We ran HSE06 on the (11-20) surface of ilmenite-type ZnSiO3 (R-3) (4.8 Å film) and found that its calculated band gap Eg is 4.56 eV.